HSE run on MgLa3Al (Cmcm), (001) surface, 5.4 Å film finished: electron work function = 3.07 eV
MS-B86bl run on HfZr3Nb, (010) slab, thickness ≈ 14 Å, indices referred to the ordered cell, Sc substituted for the outermost Zr finished: electron work function = 3.52 eV
SCAN+rVV10 run on TaNb2, (001) film, about 10 Å thick, with V for the outermost Nb finished: electron work function = 3.69 eV
HISS run on Au2SnBi (P-6m2), (11-20) surface, 6.7 Å film finished: electron work function = 4.58 eV
GGA-PBEsol run on Mg4IrPtIn2 (P-6m2), (11-20) surface, 11.5 Å film finished: electron work function = 4.25 eV
r²SCAN run on Ca6AgGa5 (010) surface (#65), 15.3 Å slab finished: electron work function = 3.19 eV
r²SCAN+SOC run on Pt6AuCu5 (010) surface (#71), 10.9 Å slab finished: electron work function = 5.32 eV
GGA-PBEsol run on AgF2, (010) film, about 11 Å thick finished: electron work function = 7.26 eV